DFT results

| formula | symmetry | system | method | result | experimental value |
|---|---|---|---|---|---|
| rock-salt ScSe | Fm$\bar{3}$m | - | LDA | mean density of states in a window of roughly ±0.2 eV centred on E$_F$ 0.575 states/eV per atom; Fermi-surface average of v$_F$ 6.805 10⁵ m/s; Hill shear modulus 48.70 GPa; Young's modulus (Voigt–Reuss–Hill average) 125.5 GPa; C$_{11}$ 245.0 GPa; C$_{12}$ 26.00 GPa | - |
| gamma-TiAl | P4/mmm | +1% uniaxial deformation along [110] | RPBE | mean density of states in a window of roughly ±0.2 eV centred on E$_F$ 0.919 states/eV per atom; Fermi-surface average of v$_F$ 3.654 10⁵ m/s; ħω_p (directional average) 4.765 eV; product of resistivity and electron mean free path, averaged over directions 8.995 10⁻¹⁶ Ω m²; ΔE vs. the undeformed cell 0.606 meV/atom; uniaxial stress (+ tensile, − compressive) 1.227 GPa | - |
| CaCd | Pm-3m | on the lattice of SrCd | GGA-PBE | mean density of states in a window of roughly ±0.2 eV centred on E$_F$ 0.803 states/eV per atom; Fermi-surface average of v$_F$ 6.245 10⁵ m/s; Hill shear modulus 12.49 GPa; Young's modulus (Voigt–Reuss–Hill average) 28.83 GPa; C$_{11}$ 25.93 GPa; C$_{12}$ 7.86 GPa | - |
| tetragonal Ta$_3$NbC$_4$ | I4/mmm | - | GGA-PBEsol | mean density of states in a window of roughly ±0.2 eV centred on E$_F$ 0.326 states/eV per atom; Hill shear modulus 235.2 GPa; Young's modulus (Voigt–Reuss–Hill average) 573.2 GPa; C$_{11}$ 789.3 GPa; C$_{12}$ 106.9 GPa; C$_{13}$ 121.1 GPa | - |
| NbTa2VC4 | P4/mmm | on the lattice of HfTa2VC4 | GGA-PBE | mean density of states in a window of roughly ±0.2 eV centred on E$_F$ 0.477 states/eV per atom | - |
| hexagonal close-packed Y | - | - | GGA-PBEsol | mean density of states in a window of roughly ±0.2 eV centred on E$_F$ 1.940 states/eV per atom; Fermi-surface average of v$_F$ 2.805 10⁵ m/s; ħω_p (directional average) 4.141 eV; ħω_p,ab 3.487 eV; ħω_p,c 5.207 eV; product of resistivity and electron mean free path, averaged over directions 10.03 10⁻¹⁶ Ω m² | - |
| VMn | Pm-3m | - | r²SCAN | mean density of states in a window of roughly ±0.2 eV centred on E$_F$ 0.268 states/eV per atom; Fermi-surface average of v$_F$ 5.846 10⁵ m/s | - |
| hexagonal WMo$_3$N$_4$ | P$\bar{6}$m2 | - | WC | mean density of states in a window of roughly ±0.2 eV centred on E$_F$ 0.358 states/eV per atom | - |
| rock-salt TiN | Fm-3m | - | PW91 | mean density of states in a window of roughly ±0.2 eV centred on E$_F$ 0.426 states/eV per atom; Fermi-surface average of v$_F$ 7.003 10⁵ m/s | - |
| B2 MgTl | Pm-3m | - | GGA-PBEsol | mean density of states in a window of roughly ±0.2 eV centred on E$_F$ 0.378 states/eV per atom; Fermi-surface average of v$_F$ 13.18 10⁵ m/s; Hill shear modulus 5.94 GPa; Young's modulus (Voigt–Reuss–Hill average) 16.98 GPa; C$_{11}$ 43.27 GPa; C$_{12}$ 37.41 GPa | - |
| CdCuSi | P63/mmc | - | LDA | mean density of states in a window of roughly ±0.2 eV centred on E$_F$ 0.390 states/eV per atom | - |
| tetragonal Ge$_2$SiC | P$\bar{4}$m2 | +3% equibiaxial strain in (001), other strain components zero | GGA-PBE | mean density of states in a window of roughly ±0.2 eV centred on E$_F$ 0.066 states/eV per atom; ΔE vs. the undeformed cell 20.56 meV/atom; mean in-plane stress (negative in compression) 6.163 GPa | - |
| C15 CaPt2 | Fd-3m | - | r²SCAN | mean density of states in a window of roughly ±0.2 eV centred on E$_F$ 0.652 states/eV per atom | - |
| orthorhombic Ga | Cmce | shear strain of +1.8% between the [010] and [001] directions | GGA-PBEsol | mean density of states in a window of roughly ±0.2 eV centred on E$_F$ 0.217 states/eV per atom; Fermi-surface average of v$_F$ 7.817 10⁵ m/s; ħω_p (directional average) 6.175 eV; product of resistivity and electron mean free path, averaged over directions 15.98 10⁻¹⁶ Ω m²; ΔE vs. the undeformed cell 0.806 meV/atom; σ$_{shear}$ 0.725 GPa | - |
| cubic MgAg$_2$Cd | Fm$\bar{3}$m | - | GGA-PBEsol | mean density of states in a window of roughly ±0.2 eV centred on E$_F$ 0.263 states/eV per atom; Fermi-surface average of v$_F$ 13.67 10⁵ m/s; Hill shear modulus 24.80 GPa; Young's modulus (Voigt–Reuss–Hill average) 67.93 GPa; C$_{11}$ 94.08 GPa; C$_{12}$ 83.11 GPa | - |
| cubic Mg$_2$Cd | Fm$\bar{3}$m | - | PW91 | mean density of states in a window of roughly ±0.2 eV centred on E$_F$ 0.490 states/eV per atom; Fermi-surface average of v$_F$ 9.387 10⁵ m/s | - |
| niccolite (NiAs) | - | - | rSCAN | mean density of states in a window of roughly ±0.2 eV centred on E$_F$ 0.480 states/eV per atom; Fermi-surface average of v$_F$ 6.367 10⁵ m/s | - |
| YC6 | Pm-3m | on the lattice of YB6 | GGA-PBEsol | mean density of states in a window of roughly ±0.2 eV centred on E$_F$ 0.303 states/eV per atom | - |
| hexagonal W$_2$CSi | P$\bar{6}$m2 | - | LDA | mean density of states in a window of roughly ±0.2 eV centred on E$_F$ 0.324 states/eV per atom; Fermi-surface average of v$_F$ 4.879 10⁵ m/s | - |
| hexagonal Ta$_2$WN$_3$ | P$\bar{6}$m2 | - | LDA | mean density of states in a window of roughly ±0.2 eV centred on E$_F$ 0.365 states/eV per atom | - |
| hexagonal NbAs | P6$_3$/mmc | - | GGA-PBE | mean density of states in a window of roughly ±0.2 eV centred on E$_F$ 0.578 states/eV per atom; Fermi-surface average of v$_F$ 2.526 10⁵ m/s | - |
| fcc Pd | - | +1.5% equibiaxial strain in (001) | GGA-PBEsol | mean density of states in a window of roughly ±0.2 eV centred on E$_F$ 2.115 states/eV per atom; Fermi-surface average of v$_F$ 2.997 10⁵ m/s; ħω_p (directional average) 7.474 eV; ħω_p,ab 7.481 eV; ħω_p,c 7.462 eV; product of resistivity and electron mean free path, averaged over directions 4.056 10⁻¹⁶ Ω m² | unstrained Pd (Fm-3m): plasma energy = 6.5 eV (crystalline, Drude range up to 0.16 eV, damping 0.16 eV, optical), plasma energy = 5.5 eV |
| cubic Li$_2$PtGa | F$\bar{4}$3m | - | LDA | mean density of states in a window of roughly ±0.2 eV centred on E$_F$ 0.327 states/eV per atom; Fermi-surface average of v$_F$ 8.896 10⁵ m/s | - |
| tetragonal NbCo$_2$Al | P4/mmm | - | PW91 | mean density of states in a window of roughly ±0.2 eV centred on E$_F$ 0.713 states/eV per atom; Fermi-surface average of v$_F$ 3.891 10⁵ m/s | - |